## AbA AbA-stacked bilayer of WSSe (S-W-Se from the bottom) over WSSe (Se-W-S from the bottom), biaxially strained by +4%, stacking written from the bottom layer up, anion sites capitalized
HSE06-D3(BJ) on r2SCAN+rVV10 geometries results
remark: not checked against measurements; sensitive to the layer spacing, which this method didn't relax
relative energy with respect to AbA BcB stacking: 142.25 meV per unit cell